Relaxed structures from a DFT study of these cases:
- tetrakis(dimethylamido)hafnium adsorbed on bare Ir(111)
- the reaction Hf(NMe2)4 → C8H23HfN4* + H* (by C-H scission; Hf(NMe2)4 = tetrakis(dimethylamido)hafnium) on bare Ir(111)
- the reaction Hf(NMe2)4 → Hf(NMe2)3* + NMe2* (Hf(NMe2)4 = tetrakis(dimethylamido)hafnium) on bare Ir(111)

They can include metastable forms and reference structures, such as a clean host or a free molecule. Learned potentials proposed many of the starting structures, and made any amorphous part.

A slab (C8H24HfIr64N4), relaxed in r2SCAN+rVV10 with the first 32 atoms held:
101
Lattice="10.8437 0 0 -5.4218 9.3909 0 0 0 30" pbc="T T F"
Ir 0 1.565 6
Ir 2.711 1.565 6
Ir 5.422 1.565 6
Ir 8.133 1.565 6
Ir -1.356 3.913 6
Ir 1.356 3.913 6
Ir 4.066 3.913 6
Ir 6.777 3.913 6
Ir -2.711 6.261 6
Ir 0 6.261 6
Ir 2.711 6.261 6
Ir 5.422 6.261 6
Ir -4.066 8.608 6
Ir -1.356 8.608 6
Ir 1.356 8.608 6
Ir 4.066 8.608 6
Ir 1.356 0.783 8.214
Ir 4.066 0.783 8.214
Ir 6.777 0.783 8.214
Ir 9.488 0.783 8.214
Ir 0 3.13 8.214
Ir 2.711 3.13 8.214
Ir 5.422 3.13 8.214
Ir 8.133 3.13 8.214
Ir -1.356 5.478 8.214
Ir 1.356 5.478 8.214
Ir 4.066 5.478 8.214
Ir 6.777 5.478 8.214
Ir -2.711 7.826 8.214
Ir 0 7.826 8.214
Ir 2.711 7.826 8.214
Ir 5.422 7.826 8.214
Ir -1.355 2.348 10.374
Ir 4.061 2.348 10.374
Ir 6.774 2.34 10.374
Ir 1.352 2.358 10.373
Ir -2.706 4.702 10.372
Ir 0.009 4.72 10.406
Ir 2.698 4.718 10.404
Ir 5.412 4.702 10.372
Ir -4.069 7.049 10.373
Ir -1.333 7.042 10.406
Ir 4.04 7.043 10.406
Ir -2.706 9.388 10.375
Ir 0.011 9.372 10.406
Ir 2.694 9.37 10.407
Ir 5.411 9.389 10.374
Ir 1.354 7.044 10.534
Ir 5.411 1.59 12.535
Ir 8.143 1.591 12.534
Ir -1.375 3.889 12.534
Ir 4.086 3.891 12.534
Ir -2.741 6.257 12.536
Ir 5.453 6.256 12.537
Ir 0.01 1.56 12.556
Ir 2.703 1.56 12.554
Ir 1.355 3.878 12.553
Ir 6.777 3.915 12.551
Ir -4.065 8.617 12.557
Ir -1.386 8.625 12.553
Ir 4.097 8.626 12.554
Ir -0.076 6.217 12.781
Ir 2.79 6.218 12.783
Ir 1.358 8.69 12.809
H -1.432 4.105 14.942
H 4.137 4.101 14.941
N -0.467 5.99 14.936
N 3.181 5.99 14.939
H 5.592 1.56 14.96
H 7.973 1.556 14.97
N 1.357 9.196 14.977
H 4.675 0.065 15.135
H 8.883 0.056 15.133
H 0.318 4.025 15.149
H -2.568 6.225 15.117
H 5.282 6.213 15.123
Hf 1.356 7.071 15.12
H -1.667 7.733 15.137
H 4.39 7.727 15.134
H 2.387 4.028 15.153
C 7.96 0.55 15.428
C 5.601 0.557 15.425
C -0.565 4.607 15.411
C 3.274 4.606 15.413
C -1.638 6.698 15.474
C 4.354 6.693 15.476
H 5.625 0.691 16.512
H 7.938 0.675 16.517
H -0.719 4.596 16.496
H 3.431 4.595 16.498
H -1.613 6.662 16.571
H 4.327 6.662 16.573
H 1.357 4.98 17.188
N 1.352 7.1 17.211
H 1.353 9.129 17.781
C 1.349 5.816 17.888
C 1.343 8.135 18.219
H 0.459 5.697 18.528
H 2.229 5.7 18.543
H 0.451 8.065 18.862
H 2.218 8.058 18.885

A slab (C8H24HfIr64N4), relaxed in r2SCAN+rVV10 with the first 32 atoms held:
101
Lattice="10.8437 0 0 -5.4218 9.3909 0 0 0 30" pbc="T T F"
Ir 0 1.565 6
Ir 2.711 1.565 6
Ir 5.422 1.565 6
Ir 8.133 1.565 6
Ir -1.356 3.913 6
Ir 1.356 3.913 6
Ir 4.066 3.913 6
Ir 6.777 3.913 6
Ir -2.711 6.261 6
Ir 0 6.261 6
Ir 2.711 6.261 6
Ir 5.422 6.261 6
Ir -4.066 8.608 6
Ir -1.356 8.608 6
Ir 1.356 8.608 6
Ir 4.066 8.608 6
Ir 1.356 0.783 8.214
Ir 4.066 0.783 8.214
Ir 6.777 0.783 8.214
Ir 9.488 0.783 8.214
Ir 0 3.13 8.214
Ir 2.711 3.13 8.214
Ir 5.422 3.13 8.214
Ir 8.133 3.13 8.214
Ir -1.356 5.478 8.214
Ir 1.356 5.478 8.214
Ir 4.066 5.478 8.214
Ir 6.777 5.478 8.214
Ir -2.711 7.826 8.214
Ir 0 7.826 8.214
Ir 2.711 7.826 8.214
Ir 5.422 7.826 8.214
Ir 1.359 2.34 10.376
Ir 4.058 2.339 10.376
Ir -1.355 2.352 10.374
Ir 6.769 2.352 10.372
Ir -2.714 4.71 10.389
Ir -0.008 4.706 10.377
Ir 2.71 4.696 10.369
Ir 5.425 4.707 10.376
Ir 1.342 7.045 10.377
Ir 4.075 7.045 10.376
Ir -5.415 9.388 10.385
Ir -0.014 9.386 10.389
Ir 2.708 9.388 10.373
Ir -4.048 7.061 10.469
Ir -1.383 7.059 10.47
Ir -2.716 9.365 10.47
Ir -0.011 1.582 12.533
Ir 5.437 1.588 12.536
Ir -1.343 3.888 12.534
Ir 6.765 3.888 12.535
Ir 1.383 8.611 12.533
Ir 4.046 8.609 12.532
Ir 2.712 1.598 12.559
Ir 8.132 1.564 12.551
Ir 1.367 3.918 12.553
Ir 4.058 3.918 12.555
Ir 0.031 6.242 12.559
Ir 2.712 6.248 12.553
Ir 5.394 6.244 12.559
Ir -2.708 6.18 12.794
Ir -4.124 8.641 12.825
Ir -1.286 8.646 12.792
H -1.545 3.953 14.928
N -2.711 5.722 14.949
H 1.227 8.753 14.927
N -0.889 8.875 14.949
H -0.071 1.423 14.951
H 4.154 8.734 14.954
N -4.576 8.902 14.99
H 5.379 1.423 15.113
H 6.882 4.016 15.111
H 6.024 5.548 15.148
Hf -2.737 7.84 15.143
H 3.623 1.394 15.152
H 1.679 1.46 15.159
H -0.616 5.433 15.17
H 0.412 7.207 15.168
H 5.003 7.203 15.157
C 0.782 0.909 15.432
C -1.559 4.946 15.417
C 0.36 8.267 15.416
C 5.028 8.255 15.433
C 4.51 0.854 15.481
C 6.935 5.053 15.479
H 0.634 0.957 16.517
H -1.634 4.786 16.499
H 0.462 8.412 16.498
H 4.914 8.356 16.519
H 4.542 0.818 16.578
H 6.98 5.045 16.576
H -0.929 6.796 17.199
N -2.765 7.857 17.231
H -4.52 8.873 17.799
C -1.65 7.215 17.904
C -3.658 8.377 18.239
H -1.102 7.922 18.547
H -1.987 6.39 18.552
H -4.036 7.578 18.897
H -3.152 9.108 18.89

A slab (C8H24HfIr64N4), relaxed in r2SCAN+rVV10 with the first 32 atoms held:
101
Lattice="10.8437 0 0 -5.4218 9.3909 0 0 0 30" pbc="T T F"
Ir 0 1.565 6
Ir 2.711 1.565 6
Ir 5.422 1.565 6
Ir 8.133 1.565 6
Ir -1.356 3.913 6
Ir 1.356 3.913 6
Ir 4.066 3.913 6
Ir 6.777 3.913 6
Ir -2.711 6.261 6
Ir 0 6.261 6
Ir 2.711 6.261 6
Ir 5.422 6.261 6
Ir -4.066 8.608 6
Ir -1.356 8.608 6
Ir 1.356 8.608 6
Ir 4.066 8.608 6
Ir 1.356 0.783 8.214
Ir 4.066 0.783 8.214
Ir 6.777 0.783 8.214
Ir 9.488 0.783 8.214
Ir 0 3.13 8.214
Ir 2.711 3.13 8.214
Ir 5.422 3.13 8.214
Ir 8.133 3.13 8.214
Ir -1.356 5.478 8.214
Ir 1.356 5.478 8.214
Ir 4.066 5.478 8.214
Ir 6.777 5.478 8.214
Ir -2.711 7.826 8.214
Ir 0 7.826 8.214
Ir 2.711 7.826 8.214
Ir 5.422 7.826 8.214
Ir 2.715 0.002 10.385
Ir 5.434 0 10.408
Ir 8.115 0.003 10.408
Ir 10.835 0.003 10.384
Ir 1.352 2.35 10.389
Ir 6.774 2.349 10.426
Ir -1.36 2.355 10.371
Ir 4.068 2.355 10.372
Ir -0.006 4.699 10.391
Ir 2.711 4.698 10.39
Ir 5.436 4.684 10.415
Ir 8.115 4.683 10.416
Ir -1.354 7.045 10.391
Ir 4.059 7.046 10.389
Ir 6.775 7.038 10.386
Ir 1.352 7.074 10.418
Ir 0.004 1.563 12.561
Ir 2.708 1.56 12.561
Ir 5.39 1.561 12.584
Ir 8.165 1.565 12.586
Ir -1.332 3.903 12.56
Ir 1.357 3.909 12.569
Ir 4.045 3.907 12.556
Ir -0.005 6.243 12.562
Ir 2.718 6.244 12.561
Ir -2.714 6.275 12.56
Ir 5.425 6.275 12.558
Ir -4.065 8.61 12.563
Ir -1.373 8.61 12.56
Ir 4.085 8.606 12.556
Ir 1.359 8.592 12.747
Ir 6.777 3.913 12.75
N 6.772 3.9 14.871
N 1.366 8.622 14.867
H 9.947 0.876 15.114
Hf 6.781 1.565 15.083
H 3.613 2.256 15.094
H -1.971 4.074 15.111
H 4.674 4.138 15.074
H -2.849 5.624 15.088
H 0.144 6.897 15.09
H -0.733 8.448 15.112
H 3.465 8.389 15.067
H 5.6 5.644 15.195
H 2.544 6.88 15.189
C 5.603 4.571 15.45
C 7.952 4.574 15.425
C 0.188 7.948 15.425
C 2.538 7.953 15.445
C 9.792 1.29 16.112
C 3.763 1.846 16.095
H 3.117 0.959 16.18
H -0.409 2.18 16.195
N 5.152 1.503 16.324
N 8.401 1.63 16.336
H 5.625 4.465 16.543
H 7.898 4.571 16.519
H 0.244 7.953 16.52
H 2.517 8.059 16.538
H 10.15 0.554 16.85
H 3.405 2.587 16.827
C 5.292 0.92 17.648
C 8.256 2.215 17.658
H 4.571 0.103 17.792
H 6.292 0.509 17.805
H 7.254 2.624 17.813
H 8.974 3.035 17.801
H 5.103 1.66 18.44
H 8.446 1.478 18.453

A slab (C8H24HfIr64N4), relaxed in r2SCAN+rVV10 with the first 32 atoms held:
101
Lattice="10.8437 0 0 -5.4218 9.3909 0 0 0 30" pbc="T T F"
Ir 0 1.565 6
Ir 2.711 1.565 6
Ir 5.422 1.565 6
Ir 8.133 1.565 6
Ir -1.356 3.913 6
Ir 1.356 3.913 6
Ir 4.066 3.913 6
Ir 6.777 3.913 6
Ir -2.711 6.261 6
Ir 0 6.261 6
Ir 2.711 6.261 6
Ir 5.422 6.261 6
Ir -4.066 8.608 6
Ir -1.356 8.608 6
Ir 1.356 8.608 6
Ir 4.066 8.608 6
Ir 1.356 0.783 8.214
Ir 4.066 0.783 8.214
Ir 6.777 0.783 8.214
Ir 9.488 0.783 8.214
Ir 0 3.13 8.214
Ir 2.711 3.13 8.214
Ir 5.422 3.13 8.214
Ir 8.133 3.13 8.214
Ir -1.356 5.478 8.214
Ir 1.356 5.478 8.214
Ir 4.066 5.478 8.214
Ir 6.777 5.478 8.214
Ir -2.711 7.826 8.214
Ir 0 7.826 8.214
Ir 2.711 7.826 8.214
Ir 5.422 7.826 8.214
Ir 0.007 0.002 10.397
Ir 8.119 0.002 10.398
Ir 1.351 2.341 10.388
Ir 4.065 2.338 10.392
Ir 6.775 2.341 10.387
Ir 9.485 2.346 10.382
Ir -0.001 4.703 10.388
Ir 2.708 4.702 10.388
Ir 5.419 4.703 10.385
Ir 8.126 4.704 10.389
Ir 4.064 7.047 10.374
Ir -4.073 7.063 10.413
Ir -1.359 7.054 10.394
Ir 1.356 7.06 10.409
Ir -2.73 9.379 10.428
Ir 0.017 9.378 10.432
Ir 4.066 8.597 12.545
Ir -0.005 1.593 12.561
Ir 2.719 1.58 12.563
Ir 5.419 1.58 12.567
Ir 8.132 1.589 12.562
Ir -1.356 3.922 12.564
Ir 1.355 3.915 12.564
Ir 4.066 3.904 12.565
Ir 6.777 3.915 12.564
Ir 2.724 6.238 12.56
Ir 5.413 6.244 12.561
Ir -2.706 6.255 12.564
Ir -0.01 6.252 12.56
Ir -1.356 8.599 12.582
Ir -4.09 8.625 12.767
Ir 1.38 8.61 12.766
N 1.663 8.564 14.889
N -4.379 8.686 14.891
H 6.654 1.237 15.139
H 1.063 1.408 15.133
H 8.54 2.328 15.063
H 4.901 5.566 15.092
H 1.684 6.45 15.119
H 6.843 6.612 15.14
H 2.667 0.64 15.193
H 0.069 7.188 15.203
Hf 4.064 8.65 15.173
H 5.277 0.158 15.416
H -2.594 7.653 15.411
C 1.609 0.525 15.473
C 1.128 7.32 15.471
C 6.361 0.271 15.551
C -3.681 7.569 15.551
C 8.984 2.262 16.06
H -1.028 2.982 16.084
C 4.498 5.661 16.105
H 3.643 4.97 16.172
N 9.442 0.918 16.346
N 4.097 7.023 16.39
H 6.586 0.263 16.626
H 1.553 0.472 16.566
H 1.197 7.368 16.564
H -3.901 7.583 16.627
H 8.23 2.591 16.792
H 5.267 5.314 16.811
C 10.024 0.868 17.675
C 3.562 7.109 17.737
H -0.039 1.634 17.788
H 2.776 6.357 17.893
H 3.121 8.089 17.934
H 5.064 9.289 17.878
H 9.27 1.053 18.455
H 4.34 6.928 18.495

A slab (C8H24HfIr64N4), relaxed in r2SCAN+rVV10 with the first 32 atoms held:
101
Lattice="10.8437 0 0 -5.4218 9.3909 0 0 0 30" pbc="T T F"
Ir 0 1.565 6
Ir 2.711 1.565 6
Ir 5.422 1.565 6
Ir 8.133 1.565 6
Ir -1.356 3.913 6
Ir 1.356 3.913 6
Ir 4.066 3.913 6
Ir 6.777 3.913 6
Ir -2.711 6.261 6
Ir 0 6.261 6
Ir 2.711 6.261 6
Ir 5.422 6.261 6
Ir -4.066 8.608 6
Ir -1.356 8.608 6
Ir 1.356 8.608 6
Ir 4.066 8.608 6
Ir 1.356 0.783 8.214
Ir 4.066 0.783 8.214
Ir 6.777 0.783 8.214
Ir 9.488 0.783 8.214
Ir 0 3.13 8.214
Ir 2.711 3.13 8.214
Ir 5.422 3.13 8.214
Ir 8.133 3.13 8.214
Ir -1.356 5.478 8.214
Ir 1.356 5.478 8.214
Ir 4.066 5.478 8.214
Ir 6.777 5.478 8.214
Ir -2.711 7.826 8.214
Ir 0 7.826 8.214
Ir 2.711 7.826 8.214
Ir 5.422 7.826 8.214
Ir 0.001 0.004 10.373
Ir 8.125 0.005 10.374
Ir 4.064 2.35 10.369
Ir -1.358 2.36 10.385
Ir 1.348 2.359 10.378
Ir 6.78 2.36 10.377
Ir 2.698 4.697 10.376
Ir 5.43 4.698 10.376
Ir -4.058 7.038 10.388
Ir 1.342 7.037 10.389
Ir 4.063 7.04 10.371
Ir -2.708 9.383 10.376
Ir -0.008 9.382 10.377
Ir -2.69 4.709 10.469
Ir -0.027 4.709 10.469
Ir -1.358 7.016 10.47
Ir 0.011 1.545 12.532
Ir 8.122 1.546 12.534
Ir 2.738 6.261 12.535
Ir 5.395 6.263 12.535
Ir -4.081 8.629 12.534
Ir 1.371 8.63 12.535
Ir 2.721 1.572 12.553
Ir 5.411 1.572 12.554
Ir 1.385 3.897 12.56
Ir 4.066 3.903 12.554
Ir 6.748 3.898 12.559
Ir -1.356 8.644 12.558
Ir 4.067 8.607 12.551
Ir -1.354 3.843 12.822
Ir -2.778 6.3 12.794
Ir 0.069 6.3 12.795
H 8.284 1.58 14.94
N -3.175 6.532 14.948
H -4.123 8.426 14.938
H 1.424 8.425 14.92
H -0.163 1.576 14.968
N -1.358 3.327 14.987
N 0.465 6.535 14.952
Hf -1.355 5.45 15.142
H 2.568 6.291 15.115
H 5.566 6.305 15.115
H 0.745 3.073 15.153
H 7.381 3.08 15.153
H 1.658 4.789 15.162
H 6.462 4.794 15.153
H -2.375 8.491 15.164
H -0.322 8.5 15.166
C -0.18 2.577 15.436
C 8.305 2.575 15.425
C -3.266 7.917 15.418
C 0.569 7.923 15.413
C 1.639 5.828 15.486
C 6.491 5.832 15.482
H -0.211 2.441 16.524
H 8.336 2.416 16.509
H -3.432 7.931 16.502
H 0.748 7.944 16.494
H 1.624 5.879 16.582
H 6.509 5.878 16.579
N -1.359 5.41 17.231
H -1.329 7.529 17.193
H -1.412 3.383 17.802
C -1.336 6.698 17.9
C -1.384 4.378 18.24
H -0.446 6.808 18.541
H -2.216 6.833 18.55
H -0.497 4.427 18.893
H -2.263 4.476 18.897

A slab (C8H24HfIr64N4), relaxed in r2SCAN+rVV10 with the first 32 atoms held:
101
Lattice="10.8437 0 0 -5.4218 9.3909 0 0 0 30" pbc="T T F"
Ir 0 1.565 6
Ir 2.711 1.565 6
Ir 5.422 1.565 6
Ir 8.133 1.565 6
Ir -1.356 3.913 6
Ir 1.356 3.913 6
Ir 4.066 3.913 6
Ir 6.777 3.913 6
Ir -2.711 6.261 6
Ir 0 6.261 6
Ir 2.711 6.261 6
Ir 5.422 6.261 6
Ir -4.066 8.608 6
Ir -1.356 8.608 6
Ir 1.356 8.608 6
Ir 4.066 8.608 6
Ir 1.356 0.783 8.214
Ir 4.066 0.783 8.214
Ir 6.777 0.783 8.214
Ir 9.488 0.783 8.214
Ir 0 3.13 8.214
Ir 2.711 3.13 8.214
Ir 5.422 3.13 8.214
Ir 8.133 3.13 8.214
Ir -1.356 5.478 8.214
Ir 1.356 5.478 8.214
Ir 4.066 5.478 8.214
Ir 6.777 5.478 8.214
Ir -2.711 7.826 8.214
Ir 0 7.826 8.214
Ir 2.711 7.826 8.214
Ir 5.422 7.826 8.214
Ir 2.717 0 10.369
Ir 4.074 2.346 10.39
Ir 6.76 2.343 10.411
Ir 9.479 2.349 10.374
Ir 1.36 2.358 10.374
Ir 0.004 4.716 10.405
Ir 2.71 4.713 10.418
Ir 5.42 4.688 10.389
Ir 8.125 4.689 10.386
Ir -1.34 7.037 10.404
Ir 4.045 7.036 10.407
Ir 6.773 7.04 10.372
Ir 0.003 9.386 10.406
Ir 2.69 9.379 10.396
Ir 5.413 9.39 10.368
Ir 1.35 7.045 10.511
Ir 8.185 1.585 12.532
Ir -1.356 3.888 12.533
Ir 4.077 3.89 12.546
Ir -2.742 6.262 12.534
Ir 5.448 6.266 12.536
Ir -1.403 8.604 12.539
Ir 4.104 8.626 12.546
Ir 0.018 1.561 12.554
Ir 2.699 1.559 12.552
Ir 1.356 3.882 12.554
Ir -4.067 8.618 12.55
Ir 5.398 1.542 12.68
Ir 6.777 3.916 12.653
Ir 1.389 8.685 12.724
Ir -0.075 6.218 12.765
Ir 2.782 6.225 12.776
H 6.777 3.933 14.244
C 5.554 0.958 14.691
N 1.212 9.359 14.786
H 8.097 1.516 14.858
N -0.454 6.043 14.916
H 4.602 0.53 15.014
H 4.008 4.19 14.991
N 3.124 6.114 14.971
H -2.544 6.408 15.046
H 0.286 4.065 15.116
H 5.236 6.218 15.146
Hf 1.29 7.226 15.067
H 4.438 7.784 15.079
H -1.47 4.203 15.151
H 2.262 4.185 15.23
H -1.544 7.853 15.166
H 5.792 1.837 15.298
C 7.815 0.589 15.394
H 3.261 9.321 15.358
C -0.534 4.688 15.47
C 3.172 4.734 15.468
C -1.595 6.798 15.452
C 4.34 6.772 15.471
H 7.594 0.845 16.435
H -1.605 6.714 16.545
H -0.525 4.738 16.567
H 3.347 4.728 16.551
H 4.317 6.796 16.569
N 1.109 7.499 17.121
H 5.663 0.027 17.172
H 1.726 5.518 17.519
C 0.526 8.608 17.845
C 1.376 6.412 18.04
H -0.381 8.298 18.389
H 0.472 6.124 18.604
H 1.219 9.017 18.599
H 2.141 6.68 18.785

A slab (C8H24HfIr64N4), relaxed in r2SCAN+rVV10 with the first 32 atoms held:
101
Lattice="10.8437 0 0 -5.4218 9.3909 0 0 0 30" pbc="T T F"
Ir 0 1.565 6
Ir 2.711 1.565 6
Ir 5.422 1.565 6
Ir 8.133 1.565 6
Ir -1.356 3.913 6
Ir 1.356 3.913 6
Ir 4.066 3.913 6
Ir 6.777 3.913 6
Ir -2.711 6.261 6
Ir 0 6.261 6
Ir 2.711 6.261 6
Ir 5.422 6.261 6
Ir -4.066 8.608 6
Ir -1.356 8.608 6
Ir 1.356 8.608 6
Ir 4.066 8.608 6
Ir 1.356 0.783 8.214
Ir 4.066 0.783 8.214
Ir 6.777 0.783 8.214
Ir 9.488 0.783 8.214
Ir 0 3.13 8.214
Ir 2.711 3.13 8.214
Ir 5.422 3.13 8.214
Ir 8.133 3.13 8.214
Ir -1.356 5.478 8.214
Ir 1.356 5.478 8.214
Ir 4.066 5.478 8.214
Ir 6.777 5.478 8.214
Ir -2.711 7.826 8.214
Ir 0 7.826 8.214
Ir 2.711 7.826 8.214
Ir 5.422 7.826 8.214
Ir 0 0.007 10.381
Ir 2.713 0.008 10.388
Ir 5.409 -0.001 10.392
Ir 1.388 2.341 10.429
Ir 4.053 2.348 10.392
Ir 6.768 2.35 10.377
Ir -1.346 2.357 10.377
Ir -2.707 4.704 10.382
Ir 0.008 4.707 10.384
Ir 2.711 4.7 10.436
Ir 5.414 4.702 10.373
Ir 1.365 7.035 10.417
Ir 4.047 7.032 10.412
Ir 6.771 7.041 10.384
Ir -1.353 7.07 10.424
Ir 2.705 9.389 10.38
Ir 5.477 1.602 12.532
Ir -4.127 8.578 12.527
Ir -0.011 1.571 12.561
Ir 8.145 1.577 12.558
Ir -1.358 3.913 12.563
Ir 1.324 3.894 12.593
Ir 4.098 3.897 12.608
Ir 6.791 3.918 12.558
Ir -2.714 6.247 12.564
Ir 5.435 6.243 12.556
Ir -0.023 6.263 12.565
Ir 1.359 8.627 12.554
Ir 4.049 8.639 12.553
Ir -1.392 8.613 12.671
Ir 2.717 1.527 12.761
Ir 2.705 6.294 12.763
N 3.419 0.304 14.375
H 5.275 1.315 14.715
H -3.891 8.734 14.7
N 2.704 6.436 14.933
Hf 2.853 4.267 14.994
H 0.351 1.947 15.057
H 5.898 4.801 15.118
H 4.792 6.745 15.146
H 1.388 8.083 15.085
H 0.596 6.497 15.167
H 3.819 8.224 15.187
C 4.477 0.792 15.267
C -3.009 9.088 15.259
C 1.487 7.056 15.47
C 3.849 7.167 15.497
H -0.771 3.103 15.778
H -2.574 8.226 15.776
H -0.492 9.335 15.793
C 0.193 2.594 15.926
H 2.071 0.44 15.987
H 4.057 1.498 15.987
H 6.412 3.441 16.11
N 1.281 3.534 16.064
C 5.767 4.334 16.097
N 4.38 3.984 16.343
H 1.541 7.1 16.565
H 3.813 7.113 16.593
H 0.106 1.958 16.822
H 6.147 5.028 16.863
H 0.179 4.915 17.241
C 1.109 4.33 17.269
H 1.942 5.033 17.406
C 4.267 3.388 17.661
H 4.975 2.552 17.776
H 3.264 3.001 17.839
H 1.08 3.698 18.17
H 4.507 4.112 18.455
